First-principles data

formula, space group, functional, result
Ti3Ni12Al intermetallic, "P4/mmm, tetragonal", r2SCAN, volume 11 Å³ per atom
YAu4Al3 intermetallic, "P4/mmm, tetragonal", r2SCAN, states at the Fermi level per eV per atom of its element (Y 4d) 1.06; states at the Fermi level per eV per atom of its element (Au 5d) 0.12; states at the Fermi level per eV per atom of its element (Al 3p) 0.47
Ba2CaPt4Ga3, P-4m2, r2SCAN, mean Bader charge (Ba) 1.29 e; mean Bader charge (Ca) 1.32 e; mean Bader charge (Pt) -1.22 e; mean Bader charge (Ga) 0.33 e
Au8In3Sn intermetallic, "Cm, monoclinic", r2SCAN, mean Bader charge (Au) -0.42 e; mean Bader charge (In) 0.83 e; mean Bader charge (Sn) 0.87 e